Simulation summary

Li2BaW2O8 (P-3) by r2SCAN -> crystallographic density D<sub>x</sub> 4.76 g/cc, E<sub>compound</sub> − E<sub>competing</sub> phases 44 meV per atom, cohesion energy 5.96 eV/atom
Mn<sub>2</sub>(BO<sub>3</sub>)(CO<sub>3</sub>) (P1) by r2SCAN -> E<sub>form</sub> -2.01 eV/atom
FeRuO4 (Cmmm) by r2SCAN+U -> E<sub>form</sub> -1.39 eV/atom
TlVCl<sub>3</sub> (Pm-3m) by r2SCAN+U -> cell volume per atom 24.6 Å³ per atom
RbCoF<sub>4</sub> (P4/mbm) by r2SCAN+U -> cell volume per atom 15.0 Å³ per atom
NdMg5PdPt2 (Amm2) by r2SCAN (remark: 4f moments left out) -> net spin moment 0.00 μB/atom
MnO(OH)<sub>2</sub> (Cm) by r2SCAN+U -> E<sub>form</sub> -1.44 eV/atom
UN<sub>2</sub> (I4<sub>1</sub>/acd) by r2SCAN -> E<sub>form</sub> -1.56 eV/atom
vacancy-ordered double perovskite Cs2I6Pd by PBE -> crystallographic density D<sub>x</sub> 4.69 g/cc, E<sub>compound</sub> − E<sub>competing</sub> phases 10 meV per atom, cohesion energy 2.25 eV/atom
Ra2Bi4O7I2 (P1) by r2SCAN+rVV10 -> net spin moment 0.00 μB/atom
Gd<sub>2</sub>RhPd<sub>3</sub>Sn<sub>2</sub> (P-4m2) by PBE -> cell volume per atom 19.7 Å³ per atom
CsLiHg<sub>2</sub>Br<sub>6</sub> (I4/mcm) by r2SCAN+rVV10 -> bulk modulus B 9 GPa
MnNiAs (Pnma) by r2SCAN -> net spin moment 1.33 μB/atom
Re<sub>6</sub>BC<sub>2</sub> (P6<sub>3</sub>/mmc) by r2SCAN -> net spin moment 0.00 μB/atom
KCaBi (F-43m) by r2SCAN+rVV10 -> cell volume per atom 40.4 Å³ per atom
LiH<sub>6</sub>AsO<sub>6</sub> (R3), compare: mixture by PBEsol against the same mixture -> PBEsol energy relative to the mixture of competing phases 37 meV per atom
Mg15Ni2 (I4/mmm) by r2SCAN -> E<sub>form</sub> -0.02 eV/atom
MoNiAs<sub>2</sub> (P2<sub>1</sub>/m) by r2SCAN -> cell volume per atom 15.2 Å³ per atom
KTiCl<sub>3</sub> (C2/m) by a test of r2SCAN+U+rVV10's magnetic order (no splitting calculated) -> mean AM spin splitting at the HSE06 level 0.000 eV
K<sub>3</sub>Na<sub>2</sub>Mn<sub>3</sub>F<sub>12</sub> (Pmm2) by r2SCAN+U -> calculated band gap E<sub>g</sub> 0.00 eV
Sr<sub>2</sub>ZrGeO<sub>6</sub> (Fm-3m) by r2SCAN -> cell volume per atom 12.4 Å³ per atom
AcBi2NiReO9 (P21) by r2SCAN+U (remark: the magnetic order is undecided) -> site magnetic moment (max.) 1.64 μB, magnetic polarization J 0.12 T, lowest energy among non-FM spin configurations, referenced to FM 0.0 meV per magnetic atom
NaFeF4 (Cmc21) by r2SCAN -> E<sub>form</sub> -2.77 eV/atom
FeNi<sub>3</sub>H (Pm-3m) by r2SCAN -> site magnetic moment (max.) 3.38 μB, magnetic polarization J 1.25 T, abs(P(E<sub>F</sub>)) 44 %, lowest energy among non-FM spin configurations, referenced to FM 26 meV per magnetic atom